First-principles data

| crystal | system | method | remark | shortest edge of the pseudocubic cell [Å] | middle edge of the pseudocubic cell [Å] | longest edge of the pseudocubic cell [Å] |
|---|---|---|---|---|---|---|
| (Mg, Ta) co-doped monoclinic ZrO2 (P21/c) with 3.12% Mg and 6.25% Ta on the cation sites | stress-free, one quasi-random Zr29Ta2MgO64 cell | HSE | not checked against measurements | 5.134 | 5.181 | 5.314 |
| Be-doped tetragonal (P42/nmc) Hf0.5Zr0.5O2 with Be on 3.12% of cation sites and compensating vacancies on 1.56% of O sites | stress-free, one quasi-random Zr16Hf15BeO63 cell | r2SCAN+rVV10 | not checked against measurements | 5.066 | 5.068 | 5.187 |
| tetragonal (P42/nmc) ZrO2 with Ba on 3.12% of the cation sites and compensating vacancies on 1.56% of the O sites | stress-free, one quasi-random Zr31BaO63 cell | HSE | not checked against measurements; the tetragonal cell is distorted, and is tetragonal only on average | 5.113 | 5.114 | 5.224 |
| (Sc, W) co-doped monoclinic HfO2 (P21/c) with 6.25% Sc and 3.12% W on the cation sites | stress-free, one quasi-random Hf29Sc2WO64 cell | GGA-PBEsol | not checked against measurements | 5.089 | 5.168 | 5.265 |
| Ba-substituted polar orthorhombic ZrO2 with Ba on 3.12% of cation sites and 1.56% of the O sites vacant to compensate it | clamped to the polar phase's (001) plane at +2% biaxial strain, in its own lowest orientation, one quasi-random Zr31BaO63 cell | DFT-LDA | not checked against measurements | 4.954 | 5.117 | 5.337 |
| (La, Nb) co-doped monoclinic ZrO2 (P21/c) with 6.25% La and 6.25% Nb on the cation sites | stress-free, one quasi-random Zr28La2Nb2O64 cell | HSE | not checked against measurements | 5.180 | 5.214 | 5.366 |
| Al-substituted polar orthorhombic HfO2 with Al on 6.25% of cation sites and 1.56% of the O sites vacant to compensate it | clamped to the polar phase's (001) plane at -1% biaxial strain, in its own lowest orientation, one quasi-random Hf30Al2O63 cell | r²SCAN | not checked against measurements | 4.960 | 5.076 | 5.191 |
| tetragonal (P42/nmc) Hf0.5Zr0.5O2 with Ca on 3.12% of the cation sites and compensating vacancies on 1.56% of the O sites | clamped to the polar phase's (111) plane at -1% biaxial strain, in its own lowest orientation, one quasi-random Zr16Hf15CaO63 cell | GGA-PBEsol | not checked against measurements; the tetragonal cell is distorted, and is tetragonal only on average | 5.087 | 5.097 | 5.144 |